OH-covered a-SiO2 with 4.1 OH nm⁻², reaction O-H* + O-SiMe2Cl* → (O)2SiMe2* + HCl (later ligand exchange; following O-H* + SiMe2Cl2 → O-SiMe2Cl* + HCl; the grafted Si is bonded to one O of the surface), periodic surface cell, 1.45 nm²
functional: r²SCAN+rVV10
remark: this method missed its lab check on barriers; one patch of a glass that a learned potential made
activation energy Ea: 1.31 eV
reverse barrier height with respect to the products in their adsorbed state: 1.05 eV

germanium (100) surface in the 2×1 reconstruction with one chlorine atom at each end of every dimer, etch step (*Ge)2(*GeCl)GeCl + HF(g) → (*Ge)2GeClF + *GeHCl (HF breaking the Ge-Ge dimer bond), supercell cross-section 1.28 nm²
functional: RPBE//r²SCAN+rVV10
remark: r2SCAN+rVV10 missed its lab check on barriers
energy barrier from the adsorbed reactants to the transition state: 1.55 eV

Si(111), with one H on each top Si atom, etch step (*Si)GeH2(OH) + HF(g) + H2O(g) → *SiH + GeH2F(OH)(g) + H2O(g) (HF breaking the last Ge-Si back bond, with H2O as the proton's relay), 1.15 nm² cell
functional: RPBE//r²SCAN+rVV10
remark: r2SCAN+rVV10 missed its lab check on barriers; a higher saddle may lie on the way; a lower path may exist; the reference surface relaxed to a lower form; the saddle covers only part of the step
energy barrier from the adsorbed reactants to the transition state: 1.91 eV
ETS (relative to separated reactants): 1.40 eV
energy barrier for the back reaction from the adsorbed product complex: 1.79 eV

(0001) surface of β-Si3N4 covered by 6.0 NH2 and 6.0 NH per nm², reaction N-SiH2(NEt2)* + NH2 → N-SiH(NH2)(NEt2)* + H (ligand's substitution by a radical; following N-H* + SiH2(NEt2)2 → N-SiH2(NEt2)* + HNEt2; the grafted Si is bonded to one NH of the surface), periodic surface cell, 1.50 nm²
functional: RPBE//r²SCAN+rVV10
remark: not checked against measurements; a barrierless path may exist; a higher saddle may lie on the way; a lower path may exist; an electron probably moves on adsorption; the surface has already gained unpaired spins
activation barrier from the adsorbed state: 0.35 eV